{"compound": "Ir2PdPtO8 (iridium palladium platinum oxide)", "space_group": "#71", "method": "vdW-DF", "density of electronic states g(E) within roughly 0.4 eV on either side of the Fermi level [states/eV per atom]": 0.685}
{"compound": "β′-MoO3", "system": "(001) biaxial strain, ε = +1%", "method": "DFT (r2SCAN)", "lowest zone-center optical phonon frequency (negative if imaginary) [cm^-1]": 35.80, "mean electronic dielectric constant ε∞": 5.378, "n∞ (orientational average)": 2.319, "measured": "unstrained MoO3 (Pnma): electronic permittivity 5.31, refractive index 2.3"}
{"compound": "Ga3BP3Sb", "space_group": "#156", "method": "DFT (PBEsol)", "V/N [Å3/atom]": 20}
{"compound": "Pd2AuIn intermetallic", "space_group": "#123", "method": "LAK", "V/N [Å3/atom]": 18}
{"compound": "Zr3In2Al intermetallic", "space_group": "#123", "method": "LDA+SOC", "density of electronic states g(E) within roughly 0.2 eV on either side of the Fermi level [states/eV per atom]": 0.792}
{"compound": "Li2GeS3", "space_group": "Cc", "method": "hybrid DFT (HSE06)", "V/N [Å3/atom]": 20}
{"compound": "SnGe3Si6", "space_group": "#119", "system": "uniaxially strained by -2% along [110]", "method": "DFT (PBEsol)", "V/N [Å3/atom]": 22}
{"compound": "Tl2ZrCl4I2", "space_group": "#12", "method": "rSCAN", "CBM effective mass [m₀]": 1.75}
{"compound": "NaHI2", "space_group": "#140", "method": "DFT (r2SCAN)", "CBM effective mass [m₀]": 0.29}
{"compound": "TiCu3 intermetallic", "space_group": "#221", "system": "constrained to the TiPd3 lattice", "method": "DFT-LDA", "density of electronic states g(E) within roughly 0.2 eV on either side of the Fermi level [states/eV per atom]": 1.576, "mean magnitude of the group velocity on the Fermi surface [10⁵ m/s]": 2.193, "spin polarisation in the vicinity of the Fermi level [%]": 25.32, "largest on-site spin moment [μB]": 0.558}
{"compound": "CaAg2SiS3Se", "space_group": "#1", "method": "DFT (PBEsol)", "calculated E_gap [eV]": 0.3}
{"compound": "InSc2Zr intermetallic", "space_group": "#123", "method": "WC", "density of electronic states g(E) within roughly 0.2 eV on either side of the Fermi level [states/eV per atom]": 0.966, "mean magnitude of the group velocity on the Fermi surface [10⁵ m/s]": 2.790}